Computed values

ωB97M-V//ωB97X-D3(BJ) run on the gas-phase dissociation V(CF3)Cl3⁻ → V(CF3)Cl2 + Cl⁻ (remark: not checked against measurements) finished: dissociation energy at 0 K = 3.85 eV
r2SCAN meta-GGA run on polar orthorhombic (Pca21) ZrO2 with Ge on 6.25% of the cation sites, -3% biaxially strained (001) film, disorder represented by a single Zr30Ge2O64 SQS, concerted polarization flip along the tetragonal pathway (remark: not checked against measurements) finished: switching barrier = 43.8 meV per formula unit, energy of the reversed state relative to the start, with the dopants left in place = 9.8 meV per formula unit, spontaneous polarization (half the charge switched along c) = 54.5 μC/cm²